First-principles data

Crystal & Symmetry & Case & Method & Remark & Electron effective mass [mₑ] & observed \\
\hline
triclinic C18H12N4 & P-1 & -1.5% (001) biaxial strain & r2SCAN+D3(BJ) & doubtful & 1.33 & - \\
Ge4Se3Te & Pm & +1.6% uniaxial strain along [010], other dimensions held & r2SCAN+rVV10 & doubtful & 0.28 & - \\
CuSbS2 & R3m & - & mBJ & - & 0.83 & - \\
K2Sb2SSe3 & P1 & at 2 GPa & r²SCAN & - & 0.35 & - \\
perovskite GeMgO3 & - & - & GGA-PBEsol & - & 0.38 & - \\
rhombohedral Cd3Te4Zn & R3m & - & LMBJ & - & 0.15 & - \\
RbLa2TlSe4 & P-6m2 & - & rMS-RPBEl & - & 1.16 & - \\
YAl2BN4 & P2/m & - & r²SCAN & - & 0.44 & - \\
orthorhombic Cd2Pb2SeTe3 & Fmm2 & - & GGA-PBEsol & - & 0.27 & - \\
triclinic C10H16N2Se2 & P-1 & at 1 GPa & vdW-DF2 & doubtful & 1.40 & - \\
orthorhombic GeSe & - & under uniaxial strain of +0.75% in the [010] direction & LDA & - & 0.24 & - \\
TlSbF4 & C2 & - & HSE06 & - & 0.89 & - \\
trigonal Bi2Se3 & P31c & -1% (10-10) biaxial strain & r2SCAN+rVV10 & - & 0.24 & unstrained Bi2Se3 (R-3m): electron mass = 0.16 m_e (density-of-states, from transport, extrapolated to band edge) \\
monoclinic Ba6K3O3P2Sb & C2/m & - & HLE16 & - & 0.38 & - \\
tetragonal BCuSSe & P-4 & - & WC & - & 0.48 & - \\
monoclinic C2H3AgClN & P21/m & at 0.5 GPa & rVV10 & - & 1.64 & - \\